Mg$_2$SiO$_4$ [P$\bar{3}$m1] was studied in DFT-HSE06, where its computed VBM–CBM gap equals 6.66 eV. Measurements on Mg2SiO4 (forsterite, Pnma) find a band gap of 8.7 eV (300 K, normal-incidence specular reflectance). PdNi$_2$(10$\bar{1}$1) [P$\bar{3}$m1] (8.8 Å slab) was studied in PET-OMat-S (machine-learned potential), where its E$_{surf}$ equals 1.78 J/m^2. Cu$_{Zn}^{0}$ (next to 7 Cu, 1 Pt and 4 Zn) in PtCu$_5$Zn$_6$ [Immm] (calculated in a cell of 36 atoms) was studied in HSE12s, where its density of states within about 0.4 eV of the Fermi energy equals 0.221 states/eV per atom. Within DFT-r2SCAN, Ca$_2$Mn$_3$NiAs$_4$ [P$\bar{4}$m2] is found to have a length of lattice vector a of 4.505 Å, a c lattice constant of 9.536 Å, a mass per unit volume of 5.176 g/cm^3, an average nearest-neighbor distance of 2.661 Å and a mean bond length at the Mn site for 4-fold coordination of 2.508 Å. Within DFT-PBEsol, BaMgS$_2$ [Pmmn] is found to have a bulk elastic modulus of 53 GPa. Al$_{Ga}$ in GaPSe$_3$Te [P1] (substituted fraction x = 1/6) was studied in DFT-PBEsol, where its ΔE$_{sub}$ equals -0.48 eV. Within DFT (LDA), NiCuAl$_3$(11$\bar{2}$0) [R3m] (8.3 Å slab) (remark: doubtful: it includes the strain energy of another functional's geometry) is found to have an E$_{surf}$ of 1.51 J/m^2. Within DFT-HSE06, La$_2$CoAlO$_6$(11$\bar{2}$0) [R$\bar{3}$] (5.4 Å slab) is found to have an E$_{surf}$ of 1.12 J/m^2. A neutral In vacancy (site 2 of 4) in InAlPSb [P1] (32-atom cell) was studied in DFT-PBEsol (remark: doubtful: it relaxed to a cell whose proportions differ from the given one's by over 8%), where its net magnetic moment of the simulation cell (spin only) equals 0.294 Bohr magnetons and its maximum local spin moment equals 0.049 Bohr magnetons. MgHf$_2$Ir$_3$(101) [P4/mmm] (9.0 Å slab) was studied in DFT-PBEsol, where its E$_{surf}$ equals 2.51 J/m^2. VSn$_2$TaTe$_8$ [P2/m] was studied in r²SCAN+D3(BJ), where its mass per unit volume equals 6.997 g/cm^3, its average nearest-neighbor distance equals 2.799 Å, its length of lattice vector a equals 7.374 Å, its b lattice parameter equals 3.822 Å, its c lattice constant equals 12.57 Å and its conventional unit-cell parameter β equals 93.23 deg. Within DFT-r2SCAN, the (001) surface of NbCoGe [Pnma] (7.1 Å film) is found to have an E$_{surf}$ of 2.83 J/m^2. Vac$_{Al}^{0}$ in CrFe$_2$Al [P4/mmm] (32-atom supercell, elemental reference states) was studied in PET-OMat-S (machine-learned potential), where its E$_f$ equals 3.03 eV. Within DFT (LDA), Vac$_{In}^{0}$ (next to 1 Ga and 3 Se) in InGa$_2$TeSe$_2$ [P1] (calculated in a cell of 36 atoms) is found to have a computed largest E$_g$ near the Fermi energy of 0.259 eV and a computed gap between the highest occupied and lowest unoccupied levels of 0.000 eV. Within SevenNet-0 (machine-learned potential), Zr$_4$AuAs [P4/mcc] is found to have a bulk elastic modulus of 70 GPa. Al$_{Ti}^{0}$ (next to 2 Al, 4 Au and 6 Ti) in Ti$_5$Au$_2$Al [I4/mmm] (calculated in a cell of 32 atoms) was studied in DFT-HSE06, where its density of states within about 0.4 eV of the Fermi energy equals 0.633 states/eV per atom. Sb$_{Ge}$ (next to 3 In) in Ba$_3$In$_2$Ge$_4$ [C2/m] (substituted fraction x = 1/12) was studied in DFT-HSE06, where its ΔE$_{sub}$ equals -0.43 eV. Within DFT-r2SCAN, B$_2$Al$_8$P$_2$Sb$_7$As [Pm] is found to have a formation energy of -0.14 eV per atom. W$_{Fe}$ (site 2 of 2) in beta-FeSi$_2$ (substituted fraction x = 1/8) was studied in DFT-r2SCAN, where its ΔE$_{sub}$ equals 1.89 eV. Co$_4$Se$_4$BrCl$_3$ [P1] was studied in r²SCAN+rVV10, where its mass per unit volume equals 5.274 g/cm^3, its average nearest-neighbor distance equals 2.336 Å, its length of lattice vector a equals 6.582 Å, its b lattice parameter equals 6.726 Å, its c lattice constant equals 6.794 Å and its mean bond length at the Br site for 3-fold coordination equals 2.467 Å. Within HLE16, Se$_{Br}$ in HfVBr$_6$ [P$\bar{3}$1m] (substituted fraction x = 1/18) (remark: doubtful) is found to have a net magnetic moment of the simulation cell (spin only) of 8.001 Bohr magnetons and a maximum local spin moment of 2.924 Bohr magnetons. Sb substituting for S (site 1 of 3) in Cu3PS4 [Pmn21] (1 in 16) was studied in DFT-r2SCAN, where its net magnetic moment of the simulation cell (spin only) equals 1 Bohr magnetons and its maximum local spin moment equals 0.181 Bohr magnetons. Tl$_2$CdGeSe$_4$(001) [I$\bar{4}$2m] (10.0 Å slab) was studied in DFT-PBEsol, where its electron work function equals 5.18 eV. The (111) surface of Nb [Fd-3m] (6.6 Å film) was studied in HSEsol (remark: doubtful: it includes the strain energy of another functional's geometry), where its E$_{surf}$ equals 2.78 J/m^2. In the lab, Nb (Im-3m) shows a mean surface energy of 2.1 J/m² (high temperature, printed temperature unit doubtful). Within MACE-MPA-0 (machine-learned potential), Vac$_{Si}^{0}$ in Co$_6$BSi$_2$ [P$\bar{6}$2m] (27-atom supercell, elemental reference states) is found to have an E$_f$ of 2.65 eV. Ta$_{Nb}^{0}$ in TiTa$_2$NbC$_4$ [P4/mmm] (32-atom supercell, elemental reference states) was studied in r²SCAN-L (remark: doubtful: it includes the strain energy of another functional's geometry), where its E$_f$ equals -0.07 eV. Nb$_2$RuTe$_4$ [C2/m] was studied in DFT-r2SCAN, where its length of lattice vector a equals 14.19 Å, its b lattice parameter equals 3.778 Å, its c lattice constant equals 6.737 Å, its mass per unit volume equals 8.176 g/cm^3, its average nearest-neighbor distance equals 2.696 Å and its conventional unit-cell parameter β equals 116.2 deg. Within DSH, Ag2AuVTe4 [P-42m] is found to have a computed VBM–CBM gap of 1.16 eV. Sc$_4$FeGa$_3$ [P4/mmm] was studied in DFT-PBEsol, where its formation energy equals -0.55 eV per atom. Within HISS, MoPtPd(110) [Imm2] (11.2 Å slab) is found to have a computed VBM–CBM gap of 0.00 eV. BaAgCuSb$_2$ [P4/nmm] was studied in r²SCAN+D3(BJ), where its cell volume per atom equals 24.6 Å^3/atom. Vac$_{Se}^{0}$ (site 3 of 4) in NbWMo$_2$Se$_8$ [Imm2] (24-atom supercell, elemental reference states) was studied in r²SCAN+rVV10, where its E$_f$ equals 3.41 eV.